DFT results

Mg2PAs3 in Cmc21 by r2SCAN meta-GGA => density 3.458 g/cm³, mean distance to the nearest neighbour 2.386 Å, lattice constant a 12.44 Å, lattice constant b 7.163 Å, lattice constant c 6.563 Å, mean distance from the As site to its first shell of neighbours 2.314 Å